Computed values

Ca$_\text{Nb}$ in Nb$_3$Te$_4$ (No. 176) (on 1 of 12 sublattice sites) was studied in rev-vdW-DF2, where its density of states within about 0.4 eV of the Fermi level equals 0.467 states/eV per atom.

ZrMo3Hf2Ta2C4N4 (C2/m) was studied in DFT-HSE06, where its density of states within about 0.4 eV of the Fermi level equals 0.269 states/eV per atom.